{"formula": "rhombohedral barium metatitanate", "case": "copper substitutional on titanium, under the most favourable growth conditions for the dopant, Δμ_Cu = -0.47 eV and Δμ_Ti = -8.9 eV relative to the elemental phases", "xc": "r²SCAN with HSE06 band edges", "remark": "not checked against measurements", "formation energy with Fermi level at valence band top (charge -1) [eV]": 2.75, "formation energy with Fermi level at valence band top (charge -2) [eV]": 4.35, "formation energy with Fermi level at valence band top (charge -3) [eV]": 7.16, "formation energy with Fermi level in mid gap [eV]": 0.39}
{"formula": "zinc monoxide", "case": "zinc vacancy paired with a magnesium substitutional on zinc, charge 0, spin 1, about C1 symmetry, nucleus: Mg with 4 O at 1.89 to 1.98 Å, part of the defect, 3.33 Å from the atom with the most spin", "xc": "r²SCAN on HSE06 geometries", "quadrupole coupling eQVzz/h of ²⁵Mg [MHz]": -6.02, "net spin on the atom (in its Voronoi cell) [electrons]": -0.001}
{"formula": "two-step (AB) thermal ALD of Mo on single-crystal Mo(321), A = MoCl4, B = B2H6", "case": "doses: 10 Pa for 2 s then 100 Pa for 10 s, with 5 s purges", "xc": "a mean-field microkinetic model on optB88-vdW//rev-vdW-DF2 (worse than guessing on published processes)", "remark": "this model missed its lab check; every site acts as a step edge in the model; saturation is unsure, as dense layers rebuild the surface; self-limited growth, with solid MoB2 favoured", "net Mo growth per cycle (200 °C) [atoms/nm²]": 0.47}
{"formula": "(101)-oriented α-cristobalite SiO2 with 4.9 × 10¹⁴ surface NH2 groups/cm²", "case": "Hf atom (in Cl3Hf; bonded to 3 Cl, and to 3 N of the surface) of the adsorbed product of the step N-H* + HfCl4 → N-HfCl3* + HCl, 0.61 nm⁻² coverage", "xc": "PBEsol ΔSCF on r²SCAN+rVV10 geometries", "remark": "its lab check passed, but had no case like this; one of several forms of this termination; the surface is metastable, as it has a lower form; its calibration, in a metal, may not carry over; the product may have lower forms; less sure for a transition metal in a compound", "core-level Hf 4f7/2 binding energy (from the vacuum level of the adsorbate-free surface, calibrated to one measured line) [eV]": 20.64}
{"formula": "InGaZnO4 in the amorphous state", "case": "Zn atom (bonded to 4 O; 3.62 Å from the defect) at interstitial H (charge -1; as H on metal; nearest metals In at 1.8 Å, In at 1.9 Å, Ga at 3.1 Å, Ga at 3.2 Å and Zn at 3.4 Å)", "xc": "LAK on r²SCAN geometries", "remark": "such values missed their lab check; a learned potential made the glass; usually not the lowest form at this charge; includes a lasting rearrangement of the glass", "quadrupole coupling C_Q of ⁶⁷Zn [MHz]": 20.7}
{"formula": "gas-phase dissociation SiMe(OH)⁺ → SiMe⁺ + OH", "xc": "ωB97M-V//ωB97X-D3(BJ)", "remark": "not checked against measurements", "dissociation energy at 0 K [eV]": 3.92}
{"formula": "gaseous NiO", "xc": "ωB97M-V//PBE0-D3(BJ)", "ground-state spin multiplicity": 3}
{"formula": "m-hafnium(IV) oxide", "case": "boron interstitial, charge 0, spin 1/2, about C1 symmetry, nucleus: O with 1 B at 1.50 Å and 3 Hf at 2.11 to 2.35 Å, 1.5 Å from the atom with the most spin", "xc": "r²SCAN on HSE06 geometries", "remark": "this charge is never the stable one; the sign means little, as η is near 1", "quadrupole coupling eQVzz/h of ¹⁷O [MHz]": -3.55}